Calculated properties

Within r2SCAN+rVV10, the reaction O-SiH3* + H2O → O-SiH2(OH)* + H2 (co-reactant's ligand exchange; following O-H* + SiH3(NiPr2) → O-SiH3* + HNiPr2; the grafted Si is bonded to one O of the surface) on alpha-cristobalite SiO₂ (101) surface, single silanol coverage 4.9 /nm² (cell cross-section 1.63 nm² parallel to the surface) is found to have a d(Si–O) at the TS (bond formed) of 1.77 angstrom, a d(H–O) at the TS (bond formed) of 1.34 angstrom, a R(H-H) in the transition-state geometry, new bond of 1.04 angstrom, a TS bond length of the shorter of the two O–H bonds that are cleaved of 1.08 angstrom, a TS bond length of the longer of the two O–H bonds that are cleaved of 1.18 angstrom and a d(Si–H) at the TS (bond cleaved) of 1.76 angstrom.